Simulation summary

rev-vdW-DF2 run on monolayer HfSe2 on monolayer ZrSe2 (parallel, AbC AbC → AbC BcA sliding), sites lettered from the bottom, anions in capitals, strained to a common lattice (remark: not checked against measurements; sensitive to the choice of valence shells) finished: interlayer binding energy (in AbC AbC stacking) = 20.43 meV/Å², sliding barrier (out of AbC AbC stacking) = 38.56 meV per unit cell, sliding barrier per area (out of AbC AbC stacking) = 3.165 meV/Å², sliding barrier (out of AbC BcA stacking) = 2.28 meV per unit cell, peak interlayer shear stress (out of AbC AbC stacking) = 554 MPa
ωB97X-D3(BJ) run on gaseous Ta(NtBu)(NMe2), name: (tert-butylimido)(dimethylamido)tantalum finished: zero-point energy = 5.694 eV
hybrid DFT (HSE06) run on O vacancy in amorphous HfO2 stack with Pt(111) electrodes, 9.4 Å from the electrode's outer plane at interface 1, in the amorphous HfO2, at a site bonded to 4 Hf, 9.9×10¹³ per cm² (remark: one site in one model; run without spin) finished: charge state at the electrode's Fermi level = 2 e, number of Bader electrons that the electrode gains from the defect = 0.93, shortest distance across the vacancy, Hf-Hf = 3.69 Å
RPBE ΔSCF on r2SCAN+rVV10 geometries run on adsorbate-free Ru (0001) facet, surface Ru atom (bonded to 9 Ru, and to O of the adsorbate; level with the adsorbate-free surface's top heavy atom) beside reacted MeCHO (split into C2H3O (on Ru) and H (on Ru)), coverage 0.99 per nm² (remark: other products may be lower) finished: core-level Ru 3d5/2 binding energy (from the Fermi level, calibrated to one measured line) = 279.85 eV, core-level Ru 3d5/2 binding-energy shift (relative to the substrate's own line) = -0.15 eV
r2SCAN+rVV10 run on (101) facet of SiO2 (α-cristobalite) terminated by NH2 at an areal density of 4.9 nm⁻², band of the symmetric N-H stretch of NH2 bonded to Si (4 modes per cell) at the reacting site after the step N-H* + HfCl4 → N-HfCl3* + HCl, 1.6 nm² cell (remark: one of several forms of this termination; the product may have lower forms) finished: mean length of the stretching bonds = 1.015 Å, Cartesian force constant between the bond's two atoms (along the bond) = 41.0 eV/Å²
DFT-LDA run on Sc-doped polar orthorhombic HfO2 (Pca2₁) with Sc on 12.5% of cation sites and charge-compensating vacancies on 3.12% of O sites, (111) film at -2% biaxial strain, one quasi-random Hf28Sc4O62 cell, single domain, axis 1 the long one and 3 along the polarization as counted from fluorite (remark: not checked against measurements) finished: piezoelectric constant d33,f of a clamped film (along its normal) = -3.37 pm/V
r2SCAN+rVV10 run on P-doped silica glass (PSG, atomic P/Si = 1/8, Si32P4O74 supercell), reaction P-O + HF → P-F + H-O of one molecule with one P-O bond, at one 1.56 Å bond picked as typical, with the attacked P bonded to 4 O, and the leaving O to 1 P and 1 Si at an angle of 143° to the bond, in the product (remark: the glass is a bond-switching model) finished: Bader charge of the attacked P = 3.79 e, Bader charge of the leaving O = -1.46 e, Bader charge of the molecule's F = -0.81 e, Bader charge of the transferred H = 0.65 e
r2SCAN+rVV10 run on OH-terminated m-HfO2(-111) (terminal OH: 2.3 nm⁻², bridging OH: 2.3 nm⁻²), surface Hf atom (bonded to 6 O, and to O of the adsorbate; 1.8 Å below the adsorbate-free surface's top heavy atom; one of 2 alike) beside reacted acetylacetone (enol) (split into C5H7O2 (on Hf) and H (on O)), coverage 0.76 per nm² (remark: other products may be lower) finished: shortest bond length Hf-O = 2.06 Å, longest bond length Hf-O = 2.28 Å, bond length Hf-O (to the adsorbate) = 2.23 Å